Calculated properties

Calculations on Cd₃ZnSTe₃ (R3m) (under biaxial strain of +3% in the (112̄0) plane, other dimensions fixed) with PBEsol (remark: without LO-TO splitting) yield a top optical phonon of 245 cm⁻¹.